Simulation summary

Crystal & Space group & Functional & Result \\
\hline
Ca2RuP4 & Pbca, #61 & r²SCAN shifted to the HSE06 gap & a-axis refractive index at 589 nm 3.56; refractive index along the b axis at 589 nm 4.16; refractive index along the c axis at 589 nm 3.52 \\
In7Sn4Bi & C2/m, #12 & r2SCAN & electronic DOS at the Fermi energy 0.46 per eV per atom \\
YbCo(OH)2Cl2 & Pm, #6 & r²SCAN+U+rVV10 & density of states at the Fermi level with spin-orbit coupling 0.83 per eV per atom \\
CdHfSiO5 & C2/c & r2SCAN & ΔE_hull 37 meV atom⁻¹; E_coh per atom 6.16 eV/atom; mass per unit volume 6.53 g/cm3; ΔEf with SOC -2.874 eV/atom \\
Rb2PaI8 & C2/m & r²SCAN+rVV10 & formation energy -1.12 eV/atom \\
Ca2CuSi & R3m & r²SCAN+rVV10 & ε′(633 nm) -1.6; imaginary part of the dielectric function at 633 nm 6.8 \\
Rb6BaCl8 & Fm-3m & r²SCAN+rVV10 & nearest-neighbour bond length d(Ba–Cl) 3.04 Å; nearest-neighbour bond length d(Rb–Cl) 3.29 Å \\
CeH2I3 & P-1, #2 & r²SCAN+rVV10 & b-axis hole effective mass 26 m_e \\
ye'elimite (C4A3$) & I-43m, #217 & r2SCAN & electron DOS mass mde 0.48 m_e; conduction-band effective DOS at 300 K 8.4e+18 per cm³; energy separation to the next conduction band 2.03 eV; mh* 12 m_e; valence-band density-of-states effective mass 19 m_e; NV (300 K) 2.1e+21 per cm³ \\
La2Pd4AuP3 & P-4m2, #115 & r2SCAN & L* (CIELAB colour) 71; a* coordinate in CIELAB color space -1; CIE 1976 b* coordinate -3; C* (CIELAB color) 3 \\
Li3Np2ZrS6 & C2/m, #12 & HSE06 & calculated band gap 0.00 eV \\
CsBaVF6 & Imma, #74 & r²SCAN+U & formation energy -3.53 eV/atom \\